layered LiCoO₂ [R3̄m, no. 166], neutral cobalt vacancy, 28 atoms per supercell by r2SCAN -> computed widest gap near the Fermi level 1.016 eV, computed gap between filled and empty levels 0.265 eV
ordered W₀.₂₅Mo₀.₇₅S₁.₅Se₀.₅ [Cm, no. 8] by PBE0 -> computed widest gap near the Fermi level 2.041 eV, computed gap between filled and empty levels 2.041 eV
Pb₃Zr₂TiO₉ (lead zirconium titanium oxide) [Pm, no. 6] by PBEsol -> computed widest gap near the Fermi level 2.495 eV, computed gap between filled and empty levels 2.495 eV
TiSi2O6 [C222], neutral Si vacancy, 36-atom cell by r2SCAN -> computed widest gap near the Fermi level 2.983 eV, computed gap between filled and empty levels 2.983 eV
ordered InSe₀.₅S₀.₅ [P3̄m1, no. 164], neutral sulfur on the selenium site, (0001)-oriented, in-plane biaxial strain of -1.5%, supercell size 32 atoms by HSE06@PBE -> computed widest gap near the Fermi level 1.518 eV, computed gap between filled and empty levels 1.518 eV
Bi₅SbSeTe₈ [P1, no. 1] by HSE06@PBE -> computed widest gap near the Fermi level 0.516 eV, computed gap between filled and empty levels 0.516 eV
ScTeI, Sb substituting for Te in a sheet, 25% Sb by PBE -> computed widest gap near the Fermi level 0.688 eV, computed gap between filled and empty levels 0.000 eV
MgSnO₂ (magnesium tin oxide) [Pm, no. 6] by r²SCAN+D3(BJ) -> computed widest gap near the Fermi level 2.369 eV, computed gap between filled and empty levels 2.369 eV
SnGe2O6 [C2/c] by PBE0+D3(BJ)-ATM -> computed widest gap near the Fermi level 4.965 eV, computed gap between filled and empty levels 4.965 eV
InGaAlP₃ (indium gallium aluminum phosphide) [P3m1, no. 156] by HSE03 -> computed widest gap near the Fermi level 1.674 eV, computed gap between filled and empty levels 1.674 eV
ScGaAl2N4 [Pm] by HSE06 -> computed widest gap near the Fermi level 4.518 eV, computed gap between filled and empty levels 4.518 eV
SnGeSi2O8 [Cmmm] by HSE06@PBE -> computed widest gap near the Fermi level 4.068 eV, computed gap between filled and empty levels 4.068 eV
YInGa₂O₆ (yttrium indium gallium oxide) [R3, no. 146], neutral indium on the yttrium site, 40 atoms per supercell by HSE06@PBE -> computed widest gap near the Fermi level 3.393 eV, computed gap between filled and empty levels 3.393 eV
Na₂CoSnO₄ (sodium cobalt tin oxide) [C2/m, no. 12], antimony replacing cobalt, site fraction 1/4 by r2SCAN (remark: doubtful) -> computed widest gap near the Fermi level 0.649 eV
In₃P₂As [P3m1, no. 156] by SCAN -> computed widest gap near the Fermi level 0.266 eV, computed gap between filled and empty levels 0.266 eV
tetragonal GeO₂, neutral oxygen vacancy, 24 atoms per supercell by HSE06@PBE -> computed widest gap near the Fermi level 2.380 eV, computed gap between filled and empty levels 2.380 eV [lab value: undoped GeO2 (rutile, P42/mnm): band gap = 4.68 eV]